According to hybrid DFT (HSE06), CsCl-type cobalt monosilicide has a mean density of states in a window of roughly ±0.4 eV centred on EF of 0.104 states/eV per atom, a spin polarisation in the vicinity of the Fermi level of 43.59 % and a maximum spin magnetic moment on a single atom of 1.081 μB.
At the DFT-PBEsol level, hafnium mononitride (10-10) (space group P6_3/mmc) (5.4 Å slab) shows a mean density of states in a window of roughly ±0.2 eV centred on EF of 0.498 states/eV per atom.